Computed values

Q: What does HSEsol give for Mg8Be7SnTe16 (I-4)?
A: The ΔEf is -0.66 eV/atom.

Q: What does DFT-r2SCAN give for the neutral V_Co defect in TiCoPt2 (P4/mmm)?
A: The net moment change per monovacancy (ΔM_vac) is 1.72 μ_B.